First-principles data

| Crystal | System | Method | Remark | Result |
|---|---|---|---|---|
| near-interface Si dangling bond backed by three Si, HfO$_{2}$ on Si(001) | 0.7 Å into the Si from interface 2, the lower (001) face of Si against HfO2, total charge 0, reaction: Si-H + H′2 → Si-H′ + HH′ | RPBE | one path at one site in one model; the same calculation in HSE06 missed its lab check | forward activation energy 1.78 eV; reverse energy barrier 1.36 eV; energy change of the reaction (products minus reactants) 0.42 eV |
| O vacancy near the interface of HfO2/SiO2 on Si(001) (model 2) | 0.5 Å into the Si from interface 1, the upper (001) face of Si against SiO2, total charge 0, reaction: Si-Si + H2O → Si-OH + H-Si | DFT (r2SCAN) | one path at one site in one model; not checked against measurements | forward activation energy 1.41 eV; reverse energy barrier 1.68 eV; energy change of the reaction (products minus reactants) -0.27 eV |
| a regular In-O bond near the interface of Al2O3 on cation-terminated In0.5Ga0.5As(001) | 0.5 Å into the amorphous Al2O3 from interface 1, the upper cation-terminated (001) face of In0.5Ga0.5As against Al2O3, total charge 0, reaction: among the atoms of In-O + H2, a step that breaks As-In, As-In, Ga-O, In-O and H-H and forms In-O, In-O, Ga-H and O-H | DFT (r2SCAN) | one path at one site in one model; a more direct path may be much lower; not checked against measurements | forward activation energy 0.55 eV |
| SiO$_{2}$/Si(001) interface (model 2) | Si dangling bond (backed by three Si, a model of the Pb1 centre) near the interface, 1.1 Å into the Si from interface 2, total charge 0, reaction: Si• + H2O → Si-OH + H | r²SCAN+rVV10 | one path at one site in one model; the released atom ends up bonded, not free; not checked against measurements | forward activation energy 0.83 eV; reverse energy barrier 0.70 eV; energy change of the reaction (products minus reactants) 0.12 eV |
| Si DB backed by three C atoms near the 4H-SiC(1$\bar{1}$00)/SiO$_{2}$ interface | 0.2 Å into the 4H-SiC from interface 1, total charge 0, reaction: Si• + H2O → Si-OH + H | hybrid DFT (HSE06) | one path at one site in one model; not checked against measurements | forward activation energy 1.25 eV |
| Ge dangling-bond center with three Ge-O back bonds near the interface of nitrided GeO$_{2}$ on (001)-oriented Ge | 5.1 Å into the amorphous GeO2 from interface 1, total charge 0, reaction: Ge• + HCl → Ge-Cl + H | LC-ωPBE | one path at one site in one model; the released atom ends up bonded, not free; not checked against measurements | forward activation energy 1.01 eV; reverse energy barrier 1.43 eV; energy change of the reaction (products minus reactants) -0.42 eV |
| Ge_2Si≡Ge• centre near the interface of SiO$_{2}$ on relaxed Si$_{0.25}$Ge$_{0.75}$(001) | 0.5 Å into the Si0.25Ge0.75 from interface 2, total charge 0, reaction: Ge• + H2O → Ge-OH + H | hybrid DFT (HSE06) | one path at one site in one model; the released atom ends up bonded, not free; an end point may not be fully relaxed; more than one step, with one saddle converged; not checked against measurements | forward activation energy 1.93 eV |
| a-La$_{2}$O$_{3}$/a-SiO$_{2}$ interface with a nearby oxygen vacancy | 5.9 Å into the amorphous SiO2 from interface 1, total charge 0, reaction: Si-Si + HF → Si-F + H-Si | RPBE | one path at one site in one model; an end point may not be fully relaxed; not checked against measurements | forward activation energy 0.96 eV; reverse energy barrier 2.53 eV; energy change of the reaction (products minus reactants) -1.57 eV |
| regular O site near the amorphous Al$_{2}$O$_{3}$/SnO(001) interface | 6.1 Å into the amorphous Al2O3 from interface 2, total charge +1, reaction: O-H → H on another O, sought towards the channel's middle | HISS | one path at one site in one model; not checked against measurements | forward activation energy 0.22 eV; reverse energy barrier 0.99 eV; energy change of the reaction (products minus reactants) -0.77 eV |
| regular Zn-O bond near the interface of amorphous Al$_{2}$O$_{3}$ on ZnO(11$\bar{2}$0) | 0.1 Å into the ZnO from interface 1, total charge 0, reaction: Zn-O + H2 → Zn-H + H-O | r²SCAN+rVV10 | one path at one site in one model; the reactants have a lower arrangement; not checked against measurements | forward activation energy 0.16 eV; energy change of the reaction (products minus reactants) -0.24 eV |
| Si dangling bond (Ge, O, Si back bonds) near the interface in HfO$_{2}$/SiO$_{2}$/Si$_{0.5}$Ge$_{0.5}$(001) strained to match Si | 0.4 Å into the Si0.5Ge0.5 from interface 4, the lower (001) face of Si0.5Ge0.5 against SiO2, total charge 0, reaction: Si-H + H′2 → Si-H′ + HH′ | r²SCAN+rVV10 | one path at one site in one model; the same calculation in HSE06 missed its lab check | forward activation energy 2.32 eV |
| regular Si-O bond near the interface of crystalline monoclinic HfO$_{2}$(001) on amorphous SiO$_{2}$ | 0.6 Å into the amorphous SiO2 from interface 1, total charge 0, reaction: Si-O + a free H atom → Si• + H-O | DFT (r2SCAN) | one path at one site in one model; the bonds that change differ from those named; not checked against measurements | forward activation energy 0.47 eV; reverse energy barrier 0.46 eV; energy change of the reaction (products minus reactants) 0.02 eV |
| a-Hf$_{0.5}$Zr$_{0.5}$O$_{2}$/a-SiO$_{2}$ interface with a nearby oxygen vacancy | 1.2 Å into the amorphous Hf0.5Zr0.5O2 from interface 1, total charge 0, reaction: the O vacancy + H2 → 2 H on its cations | HISS | one path at one site in one model; may include a change elsewhere in the stack; the start differs between HSE06 and r2SCAN; not checked against measurements | forward activation energy 0.56 eV; energy change of the reaction (products minus reactants) -1.61 eV |
| a Ga dangling bond (backed by three N) near the interface of SiO2 on the polar faces of Al0.25Ga0.75N | 0.6 Å into the Al0.25Ga0.75N from interface 1, the metal face, (0001), of Al0.25Ga0.75N against SiO2, total charge 0, reaction: among the atoms of Ga-H + HCl, a step that breaks Ga-O, Ga-H and Cl-H and forms Al-Cl and H-H | RPBE | one path at one site in one model; a more direct path may be much lower; an end point may not be fully relaxed; may include a change elsewhere in the stack; the climb out of an intermediate well exceeds this barrier; more than one step, with one saddle converged; not checked against measurements | forward activation energy 0.10 eV |
| near-interface Si dangling bond backed by three Si, Al$_{2}$O$_{3}$ on Si(001) | 0.5 Å into the Si from interface 2, the lower (001) face of Si against Al2O3, total charge 0, reaction: Si-H → bare Si + H on a nearby anion | RPBE | one path at one site in one model; the same calculation in HSE06 missed its lab check | forward activation energy 1.63 eV; reverse energy barrier 0.71 eV; energy change of the reaction (products minus reactants) 0.92 eV |
| N dangling bond (backed by two Si) near the interface of Si3N4 on GaN(1-100) | 3.1 Å into the amorphous Si3N4 from interface 1, total charge 0, reaction: N• + H2 → N-H + H | r²SCAN+rVV10 | one path at one site in one model; not checked against measurements | forward activation energy 0.29 eV; reverse energy barrier 0.85 eV; energy change of the reaction (products minus reactants) -0.56 eV |
| regular Hf-O bond near the interface of HfO$_{2}$-covered GaAs(110) | 1.8 Å into the amorphous HfO2 from interface 1, the upper (110) face of GaAs against HfO2, total charge 0, reaction: Hf-O + H2 → Hf-H + H-O | HISS | one path at one site in one model; the reactants have a lower arrangement; not checked against measurements | forward activation energy 1.13 eV |
| nitrogen vacancy near the HfO$_{2}$/GaN(0001) interface | 0.9 Å into the GaN from interface 2, the N face, (000-1), of GaN against HfO2, total charge +2, reaction: H in the N vacancy → the vacancy + H on a nearby anion | hybrid DFT (HSE06) | one path at one site in one model; not checked against measurements | forward activation energy 2.05 eV |
| N dangling bond bonded to three Ga, close to the interface of SiO2 on polar GaN faces | 0.8 Å into the GaN from interface 2, the N face, (000-1), of GaN against SiO2, total charge 0, reaction: N-H + H′2 → N-H′ + HH′ | RPBE | one path at one site in one model; not checked against measurements | forward activation energy 2.20 eV; reverse energy barrier 2.20 eV; energy change of the reaction (products minus reactants) 0.00 eV |
| a Si dangling bond (backed by three O) near the interface of SiO2 on Si0.5Ge0.5(001) strained to Si | 3.6 Å into the amorphous SiO2 from interface 2, total charge 0, reaction: Si-H + NH3 → Si-NH2 + H2 | DFT (r2SCAN) | one path at one site in one model; the reactants have a lower arrangement; not checked against measurements | forward activation energy 1.39 eV |
| SiO$_{2}$ on pseudomorphic Si$_{0.75}$Ge$_{0.25}$(001) with the in-plane lattice constant of Si | Si dangling bond (backed by two Si and one Ge, a centre of the Pb family) near the interface, 0.9 Å into the Si0.75Ge0.25 from interface 1, total charge 0, reaction: Si-F + H2O → Si-OH + HF | RPBE | one path at one site in one model; the reactants have a lower arrangement; not checked against measurements | forward activation energy 0.76 eV; energy change of the reaction (products minus reactants) -0.07 eV |
| O vacancy near the interface of amorphous HfO$_{2}$ on monolayer WSe$_{2}$ | 1.5 Å into the amorphous HfO2 from interface 2, total charge +1, reaction: H in the O vacancy → the vacancy + H on a nearby anion | HSE06+D3(BJ) | one path at one site in one model; may include a change elsewhere in the stack; not checked against measurements | forward activation energy 2.27 eV; reverse energy barrier 0.62 eV; energy change of the reaction (products minus reactants) 1.65 eV |
| an O vacancy near the interface of Al2O3 on Ge(001) | 2.5 Å into the amorphous Al2O3 from interface 1, the upper (001) face of Ge against Al2O3, total charge +1, reaction: H in the O vacancy → the vacancy + H on a nearby anion | DFT (r2SCAN) | one path at one site in one model; more than one step, with one saddle converged; not checked against measurements | forward activation energy 2.54 eV; reverse energy barrier 0.31 eV |
| oxygen vacancy (V_O) in the vicinity of the β-Ga$_{2}$O$_{3}$($\bar{2}$01)/amorphous SiO$_{2}$ interface | 5.1 Å into the amorphous SiO2 from interface 1, total charge 0, reaction: Si-Si + H2 → Si-H + H-Si | hybrid DFT (HSE06) | one path at one site in one model; the reactants have a lower arrangement; not checked against measurements | forward activation energy 1.78 eV; energy change of the reaction (products minus reactants) -0.83 eV |